Calculated properties

Formula  Case  Functional  Titanium height increase Δh at 7.18 fs [Å]  Titanium height increase Δh at 15.03 fs [Å]  Titanium height increase Δh at 22 fs [Å]  Titanium height increase Δh at 31.2 fs [Å]  Titanium height increase Δh at 41.99 fs [Å]  Titanium height increase Δh at 53.05 fs [Å]
bare TiN(100) + 22.4 O/nm²  recoil ejection of Ti from the surface, T = 0 K, cell area A = 0.71 nm², E_recoil = 14.77 eV, outward and ⊥ surface, Ti bound to 5 substrate O atoms, height −2.15 Å relative to the topmost atom, single trajectory  r²SCAN molecular dynamics  0.54  1.07  1.52  2.05  2.59  3.03